[rev-vdW-DF2] CrF5 (C2/m, monoclinic): net moment = 0.17 μB per atom
[HSE06] MnSnSe4 (P2/m), spins parallel: net moment = 0.49 μB per atom
[r2SCAN] Pt2PdMn3 (P3m1), spins ferromagnetic: net moment = 2.08 μB per atom
[MS2] Ba2MoWO6 (Fm-3m, cubic) (remark: doubtful: the cell isn't fully relaxed): net moment = 0.18 μB per atom